{"compound": "Mg2SiO4", "space_group": "Fd-3m", "system": "Sc_Mg defect, 1/8 substitution", "method": "r2SCAN meta-GGA", "remark": "doubtful", "substitution energy [eV]": 0.68}
{"compound": "Ru4FeAl3", "space_group": "P4/mmm", "system": "Co_Fe defect, 1/4 substitution", "method": "HSE06 hybrid DFT", "remark": "doubtful: it includes the strain energy of another functional's geometry", "substitution energy [eV]": 0.99}
{"compound": "Ni6InSn", "space_group": "P-6m2", "system": "Au_Ni defect (site 2 of 2), 1/18 substitution", "method": "DFT (PBEsol)", "substitution energy [eV]": 0.34}
{"compound": "Ti2In3", "space_group": "P4/m", "system": "vanadium on the titanium site, 1/12 substitution", "method": "r2SCAN meta-GGA", "substitution energy [eV]": 0.83}
{"compound": "InGa2PAs2", "space_group": "Cm", "system": "Te_As defect (next to 3 Ga and 1 In), 1/12 substitution", "method": "PET-OMAD-S+D3(BJ) (machine-learned potential)", "substitution energy [eV]": 0.12}
{"compound": "Cd3ZnS2Te2", "space_group": "Pmm2", "system": "I_Te defect (next to 2 Cd and 2 Zn), 1/8 substitution", "method": "r2SCAN meta-GGA", "substitution energy [eV]": 0.97}
{"compound": "In4HgSeTe2", "space_group": "P2/m", "system": "Ga_Hg defect, 1/4 substitution", "method": "HSE06 hybrid DFT", "substitution energy [eV]": 0.16}
{"compound": "Zr2TiCN2", "space_group": "P3m1", "system": "Ta_Zr defect (next to 3 C and 3 N), 1/8 substitution", "method": "DFT (PBEsol)", "substitution energy [eV]": 0.89}
{"compound": "cubic Laves phase LaAl2", "space_group": "Fd-3m", "system": "In_Al defect, 1/16 substitution", "method": "vdW-DF3-opt1", "remark": "doubtful: it includes the strain energy of another functional's geometry", "substitution energy [eV]": 0.10}
{"compound": "Ni3C", "space_group": "P6322", "system": "Pd substituting for Ni, 1 in 18", "method": "HSE06 hybrid DFT", "remark": "doubtful: it includes the strain energy of another functional's geometry", "substitution energy [eV]": 0.24}
{"compound": "Ti3Pt", "space_group": "Pm-3n", "system": "Ga substituting for Ti, 1 in 24", "method": "r2SCAN+SOC", "substitution energy [eV]": -0.07}
{"compound": "MgTiIrGa", "space_group": "F-43m", "system": "Ta_Ti defect, 1/16 substitution", "method": "HSE06 hybrid DFT", "remark": "doubtful: it includes the strain energy of another functional's geometry", "substitution energy [eV]": 1.89}